- 4H-silicon carbide, phosphorus atom occupying a carbon lattice site neighboring a vanadium atom occupying a silicon lattice site, 4H polytype, charge 0, spin 1, on the quasi-cubic site of C and the quasi-cubic site of Si, about C3v symmetry, nucleus: C with 4 Si at 1.87 to 1.89 Å, 4.03 Å from the atom with the most spin, mean of 6 alike: HSE06 A_iso(¹³C) 3.21 MHz, b(¹³C) (where A∥ = a + 2b) 0.49 MHz, Voronoi spin population of the atom 0.006 electrons, s-projected spin magnetization within the atom's PAW sphere 0.001 electrons, net p-electron spin within the atom's projector augmented-wave sphere 0.003 electrons